According to r2SCAN, NiAg3 [P4/mmm, No. 123] has a resistivity–mean free path product in the basal plane of 9.338 10⁻¹⁶ Ω m² and a c-axis resistivity scaling figure of merit (ρ0λ) of 10.68 10⁻¹⁶ Ω m². According to r2SCAN, In4As2NP [Cm, No. 8] has a unit-cell parameter a of 15.07 Å, a lattice constant b of 4.090 Å, a unit-cell edge length c of 7.067 Å, a ρ_calc of 5.627 g/cm3, a nearest-neighbor distance averaged over all atoms of 2.393 Å and a β angle of the conventional unit cell of 117.6 °. According to LDA, Ca2STe [R-3m, No. 166] has a calculated VBM–CBM gap of 1.27 eV. As measured, FeAl2 (P-1) has a formation enthalpy of -0.273 eV/atom (298 K). At the PBEsol level, C11b FeAl2 shows a formation enthalpy of -0.39 eV/atom.